stannite Cu$_2$ZnGeTe$_4$ | HSE06 + SOC | thermopower of the undoped material at 300 K assuming DOS-proportional scattering: -201 μV K⁻¹ | thermopower of the undoped material at 600 K assuming DOS-proportional scattering: -140 μV K⁻¹ | thermopower of the undoped material at 900 K assuming DOS-proportional scattering: -103 μV K⁻¹
Tb$_2$MgGe$_2$ in P4/mbm, #127 | DFT-HSE06 | thermopower of the undoped material at 300 K assuming DOS-proportional scattering: 6 μV K⁻¹ | thermopower of the undoped material at 600 K assuming DOS-proportional scattering: 7 μV K⁻¹ | thermopower of the undoped material at 900 K assuming DOS-proportional scattering: 6 μV K⁻¹